We ran r2SCAN+U+rVV10 on indium monofluoride (InF) in P4/nmm (spin-unpolarized) and found that its volume is 18 Å³ per atom.
We ran r2SCANh on indium niobate (InNbO$_{4}$) in P2/c and found that its energy of formation is -2.5 eV per atom.
We ran rev-vdW-DF2 on sodium trifluorostannate (NaSnF$_{3}$) in R$\bar{3}$ and found that its net moment is 0.0 μB per atom.
We ran r2SCAN on BaZrF6 in Cmme and found that its shear modulus is 27 GPa and its Young's modulus is 71 GPa.
We ran HSE06 on rhombohedral NaBiF6 (sodium hexafluorobismuthate) in R-3, no. 148 and found that its computed least direct gap is 5.34 eV.
When ZrTiAs in P4/nmm is calculated with r2SCAN, the energy of formation is -1.1 eV per atom.
We ran HSE06 on Cs$_{4}$Rb$_{2}$Br$_{3}$Cl$_{3}$ in I4/mmm and found that its computed least direct gap is 6.13 eV.
We ran r2SCAN on Cu$_{2}$NiMn$_{3}$O$_{8}$ in R$\bar{3}$m and found that its energy of formation is -1.6 eV per atom.
We ran r2SCAN on Y$_{2}$HfPt$_{3}$ in Immm and found that its net moment is 0.0 μB per atom.
When MnRuRhGe in P4/nmm is calculated with r2SCAN, the density is 10.18 g/cm³, the energy above competing phases is 11 meV/atom, the cohesive energy is 5.17 eV/atom and the states at Fermi level is 0.64 per eV per atom.
When BaBeNH in Pmc21 is calculated with PBE, the volume is 16 Å³ per atom.
When BaFe4Ge4 in P4/mmm is calculated with r2SCAN, the net moment is 0.0 μB per atom.